At the DFT-PBE level, the (11-20) surface of CaGaGeH [P3m1] (6.2 Å film) shows an ionisation energy of 4.08 eV.

At the DFT (LDA) level, the (001) surface of NaBH4 [P4_2/nmc] (thickness t = 5.8 Å) shows an ionisation energy of 6.88 eV.

When In2O3 (Ia-3) is measured, the ionisation energy is 8.15 eV. According to DFT-PBEsol, the (0001) surface of rhombohedral In2O3 (thickness t = 9.7 Å) has an ionisation energy of 6.58 eV.

At the DFT-r2SCAN level, the (11-20) surface of wurtzite Si0.5Ge0.5 (H-terminated 5.8 Å slab) shows an ionisation energy of 5.27 eV.